DFT results

At the r²SCAN level, AlCa2 (#139) shows a Re ε_r at 633 nm wavelength of -9.5 and an imaginary part of the relative permittivity at 633 nm of 9.0.